Calculated properties

## Al/Ir-terminated IrAl(110) with adsorbed PH3
rev-vdW-DF2 results
nearest-neighbour P_ads–Ir_surf distance: 2.26 Å
d(P–H) in the adsorbate: 1.42 Å

## adsorbed PF2 on Ir(111)
rev-vdW-DF2 results
nearest-neighbour P_ads–Ir_surf distance: 2.23 Å
d(F–P) in the adsorbate: 1.59 Å